At the r2SCAN level, a freestanding 3.1-nm-thick (111)-oriented thin film of titanium disilicide in No. 70 (with a the shortest axis and c the longest, 50 atomic layers, both faces Si-terminated and cut 0.28 Å above the next Si layer, 300 K, current along [1-10], by projection on atomic spheres) (remark: partly reconstructed from the ideal cut) shows a share of the ballistic conductance carried by surface states (over 75% of their weight within 5 Å of the surface) of 1 %.